Simulation summary

Calculations on Ca4Ag3In (R-3m) with r2SCAN yield a Ca 3d projected DOS at the Fermi level (states/eV per Ca atom) of 0.39, an Ag 4d projected DOS at the Fermi level (states/eV per Ag atom) of 0.028, an In 5s projected DOS at the Fermi level (states/eV per In atom) of 0.025 and an In 5p projected DOS at the Fermi level (states/eV per In atom) of 0.83.
Calculations on Ta8Nb2Al (P-1) with r2SCAN yield a Ta 5d projected DOS at the Fermi level (states/eV per Ta atom) of 1.03, a Nb 4d projected DOS at the Fermi level (states/eV per Nb atom) of 0.92 and an Al 3p projected DOS at the Fermi level (states/eV per Al atom) of 0.21.
Calculations on Ca3Ag3Sn (C2/m) with r2SCAN yield a Ca 3d projected DOS at the Fermi level (states/eV per Ca atom) of 0.41, an Ag 4d projected DOS at the Fermi level (states/eV per Ag atom) of 0.042, a Sn 5s projected DOS at the Fermi level (states/eV per Sn atom) of 0.030 and a Sn 5p projected DOS at the Fermi level (states/eV per Sn atom) of 0.81.
With r2SCAN, we obtain for Ba3Pt2Zn4 (C2/m) a Ba 5d projected DOS at the Fermi level (states/eV per Ba atom) of 0.90, a Pt 5d projected DOS at the Fermi level (states/eV per Pt atom) of 0.18 and a Zn 3d projected DOS at the Fermi level (states/eV per Zn atom) of 0.008.
Calculations on AgPd2Te2 (C2/m) with r2SCAN yield an Ag 4d projected DOS at the Fermi level (states/eV per Ag atom) of 0.15, a Pd 4d projected DOS at the Fermi level (states/eV per Pd atom) of 0.57, a Te 5s projected DOS at the Fermi level (states/eV per Te atom) of 0.026 and a Te 5p projected DOS at the Fermi level (states/eV per Te atom) of 0.96.
With r2SCAN, we obtain for Ba2YSnO6 (Fm-3m) a Ba 5d projected DOS at the Fermi level (states/eV per Ba atom) of 0.046, an Y 4d projected DOS at the Fermi level (states/eV per Y atom) of 0.016, a Sn 5s projected DOS at the Fermi level (states/eV per Sn atom) of 0.00, a Sn 5p projected DOS at the Fermi level (states/eV per Sn atom) of 0.010 and an O 2p projected DOS at the Fermi level (states/eV per O atom) of 0.82.
With r2SCAN, we obtain for Ba2In3Sn (Cm) a Ba 5d projected DOS at the Fermi level (states/eV per Ba atom) of 0.43, an In 5s projected DOS at the Fermi level (states/eV per In atom) of 0.042, an In 5p projected DOS at the Fermi level (states/eV per In atom) of 0.28, a Sn 5s projected DOS at the Fermi level (states/eV per Sn atom) of 0.045 and a Sn 5p projected DOS at the Fermi level (states/eV per Sn atom) of 0.31.
With r²SCAN+rVV10, we obtain for Hg2SnS (P21/m) a Hg 5d projected DOS at the Fermi level (states/eV per Hg atom) of 0.003, a Sn 5s projected DOS at the Fermi level (states/eV per Sn atom) of 0.015, a Sn 5p projected DOS at the Fermi level (states/eV per Sn atom) of 0.046 and a S 3p projected DOS at the Fermi level (states/eV per S atom) of 0.037.